O diffusing interstitially in N<sub>2</sub>TaTi [I4<sub>1</sub>/amd, tetragonal] (migration through the N site with O kicking out its occupant, in the [001] direction of maximum diffusivity) was studied in r2SCAN+rVV10 + harmonic transition-state theory on rescaled r2SCAN geometries and vibrations (remark: not checked against measurements; the real crystal is probably full of vacancies, unlike this ideal one; one saddle of the network is mostly a move of host atoms, with an assumed prefactor; most of the impurity would be trapped at vacancies, so a measured diffusivity would be lower), where its log₁₀[D(100 °C)/(m² s⁻¹)] equals -21.1, its log₁₀[D(400 °C)/(m² s⁻¹)] equals -14.6, its log₁₀[D(800 °C)/(m² s⁻¹)] equals -11.6, its apparent activation energy of the diffusion coefficient at 400 °C equals 1.08 eV and its log₁₀ of the diffusivity prefactor in m²/s at 400 °C equals -6.5.
Within PBEsol + harmonic transition-state theory on rescaled r2SCAN geometries and vibrations, B diffusing interstitially in NTa<sub>2</sub> [P-31m, trigonal] (B on the N site with that atom kicked out in the ground state, along the fastest diffusion direction, in the (001) plane) (remark: not checked against measurements; the lowest interstitial has a host atom off its site, which may take a high barrier to reach; in the undisturbed crystal it would dissolve less, bind to vacancies more strongly and perhaps move faster; reaching this path from the most stable site may cost more) is found to have a log₁₀[D(100 °C)/(m² s⁻¹)] of -46.5, a log₁₀[D(400 °C)/(m² s⁻¹)] of -28.8, a log₁₀[D(800 °C)/(m² s⁻¹)] of -20.6, an apparent activation energy of the diffusion coefficient at 400 °C of 2.94 eV and a log₁₀ of the diffusivity prefactor in m²/s at 400 °C of -6.8.
O migration by the interstitial mechanism in PtAl2 [Fm-3m] was studied in RPBE + harmonic transition-state theory on rescaled r2SCAN geometries and vibrations (remark: not checked against measurements; the lowest interstitial has a host atom off its site, which may take a high barrier to reach; in the undisturbed crystal it would dissolve less, bind to vacancies more strongly and perhaps move faster; reaching this path from the most stable site may cost more), where its log₁₀[D(100 °C)/(m² s⁻¹)] equals -16.7, its log₁₀[D(400 °C)/(m² s⁻¹)] equals -12.6, its log₁₀[D(800 °C)/(m² s⁻¹)] equals -10.8, its apparent activation energy of the diffusion coefficient at 400 °C equals 0.66 eV and its log₁₀ of the diffusivity prefactor in m²/s at 400 °C equals -7.7.
Within r2SCAN + harmonic transition-state theory, H diffusing interstitially in MoSi<sub>2</sub> [I4/mmm, tetragonal] (over-barrier hopping only, D<sub>min</sub> direction [001]) (remark: not checked against measurements) is found to have a log₁₀[D(100 °C)/(m² s⁻¹)] of -15.7, a log₁₀[D(400 °C)/(m² s⁻¹)] of -11.1, a log₁₀[D(800 °C)/(m² s⁻¹)] of -8.9, an apparent activation energy of the diffusion coefficient at 400 °C of 0.78 eV and a log₁₀ of the diffusivity prefactor in m²/s at 400 °C of -5.3.
an added chlorine atom in amorphous Ti<sub>37</sub>Al<sub>27</sub>C<sub>36</sub> (average over simulation cells, without tunneling correction) was studied in PBEsol + harmonic transition-state theory on rescaled r2SCAN geometries and vibrations (remark: not checked against measurements; a site's energy may be too low, if the glass itself settled; a most stable site has a host atom moved to another place, and a lower one may have been missed; mostly host atoms move at a saddle, so the prefactor is poor; the glass itself settled at a site, which makes this unsure; for H in metallic glasses such barriers are mostly above the measured ones; a learned potential made the glass; may be off by several orders of magnitude), where its diffusion coefficient at 25 °C as log₁₀(D/(m²/s)) equals -49.6, its diffusion coefficient at 100 °C as log₁₀(D/(m²/s)) equals -41.0 and its diffusion coefficient at 400 °C as log₁₀(D/(m²/s)) equals -25.8.
Cl migration by the interstitial mechanism in TiB2 [P6/mmm] (in the fastest direction, within the (001) plane) was studied in r2SCAN+rVV10 + harmonic transition-state theory on rescaled r2SCAN geometries and vibrations (remark: not checked against measurements; the barrier for three-dimensional diffusion is at rougher settings; one hop wasn't confirmed by a DFT saddle, so a barrier may be higher; most of the impurity would be trapped at vacancies, so a measured diffusivity would be lower), where its log₁₀[D(100 °C)/(m² s⁻¹)] equals -21.9, its log₁₀[D(400 °C)/(m² s⁻¹)] equals -15.0, its log₁₀[D(800 °C)/(m² s⁻¹)] equals -11.8, its apparent activation energy of the diffusion coefficient at 400 °C equals 1.14 eV and its log₁₀ of the diffusivity prefactor in m²/s at 400 °C equals -6.4.
Within RPBE + harmonic transition-state theory on rescaled r2SCAN geometries and vibrations, Br diffusing interstitially in IrSi [Pnma, orthorhombic] (stable site: Br in place of Si, Si pushed out, slowest path, the [001] direction) (remark: not checked against measurements; the lowest interstitial has a host atom off its site, which may take a high barrier to reach; the small cell strains the interstitial, raising its energy; the small cell strains the saddle, raising its energy; most of the impurity would be trapped at vacancies, so a measured diffusivity would be lower) is found to have a log₁₀[D(100 °C)/(m² s⁻¹)] of -27.5, a log₁₀[D(400 °C)/(m² s⁻¹)] of -18.4, a log₁₀[D(800 °C)/(m² s⁻¹)] of -14.3, an apparent activation energy of the diffusion coefficient at 400 °C of 1.49 eV and a log₁₀ of the diffusivity prefactor in m²/s at 400 °C of -7.3.
Within r2SCAN + harmonic transition-state theory, S diffusing interstitially in CTa [Fm-3m, cubic] (in its equilibrium configuration S kicks out a host C atom and occupies its site) (remark: not checked against measurements; the small cell strains the interstitial, raising its energy; the small cell strains the saddle, raising its energy; most of the impurity would be trapped at vacancies, so a measured diffusivity would be lower) is found to have a log₁₀[D(100 °C)/(m² s⁻¹)] of -48.6, a log₁₀[D(400 °C)/(m² s⁻¹)] of -30.2, a log₁₀[D(800 °C)/(m² s⁻¹)] of -21.6, an apparent activation energy of the diffusion coefficient at 400 °C of 3.06 eV and a log₁₀ of the diffusivity prefactor in m²/s at 400 °C of -7.3.
Within RPBE + harmonic transition-state theory on rescaled r2SCAN geometries and vibrations, an extra C atom in amorphous WN (mean over cells, no tunneling) (remark: not checked against measurements; a most stable site has a host atom moved to another place, and a lower one may have been missed; a lower path may have been missed; a cell of the glass isn't fully settled; the settled glass's own saddles weren't calculated, which makes the barrier unsure; an unconverged hop may be higher; for H in metallic glasses such barriers are mostly above the measured ones; a learned potential made the glass; may be off by several orders of magnitude) is found to have a diffusion coefficient at 25 °C as log₁₀(D/(m²/s)) of -59.9, a diffusion coefficient at 100 °C as log₁₀(D/(m²/s)) of -49.2 and a diffusion coefficient at 400 °C as log₁₀(D/(m²/s)) of -30.2.
Within r2SCAN + harmonic transition-state theory, F diffusing interstitially in NiSi<sub>2</sub> [Fm-3m, cubic] (remark: not checked against measurements; most of the impurity would be trapped at vacancies, so a measured diffusivity would be lower) is found to have a log₁₀[D(100 °C)/(m² s⁻¹)] of -19.0, a log₁₀[D(400 °C)/(m² s⁻¹)] of -13.3, a log₁₀[D(800 °C)/(m² s⁻¹)] of -10.7, an apparent activation energy of the diffusion coefficient at 400 °C of 0.95 eV and a log₁₀ of the diffusivity prefactor in m²/s at 400 °C of -6.2.
He diffusing interstitially in MoN [Pnma, orthorhombic] (fastest direction: [010]) was studied in r2SCAN + harmonic transition-state theory (remark: not checked against measurements; most of the impurity would be trapped at vacancies, so a measured diffusivity would be lower), where its log₁₀[D(100 °C)/(m² s⁻¹)] equals -19.8, its log₁₀[D(400 °C)/(m² s⁻¹)] equals -13.8, its log₁₀[D(800 °C)/(m² s⁻¹)] equals -11.1, its apparent activation energy of the diffusion coefficient at 400 °C equals 0.99 eV and its log₁₀ of the diffusivity prefactor in m²/s at 400 °C equals -6.4.
Within PBEsol + harmonic transition-state theory on rescaled r2SCAN geometries and vibrations, P migration by the interstitial mechanism in ZrN [Fm-3m] (at rest P takes a site of N and pushes that atom out) (remark: not checked against measurements; the small cell strains the saddle, raising its energy; most of the impurity would be trapped at vacancies, so a measured diffusivity would be lower) is found to have a log₁₀[D(100 °C)/(m² s⁻¹)] of -44.1, a log₁₀[D(400 °C)/(m² s⁻¹)] of -27.3, a log₁₀[D(800 °C)/(m² s⁻¹)] of -19.5, an apparent activation energy of the diffusion coefficient at 400 °C of 2.79 eV and a log₁₀ of the diffusivity prefactor in m²/s at 400 °C of -6.4.